Calculated properties

Formula & Symmetry & Method & Result \\
\hline
SbNTeO$_{7}$ & C2 & r2SCAN+D4 & formation enthalpy -0.87 eV per atom \\
TlLaCd$_{3}$Se$_{5}$ & P3m1 & evGW0 from r2SCAN & minimum vertical QP gap in eigenvalue-only self-consistent GW with fixed W (evGW0) 1.86 eV \\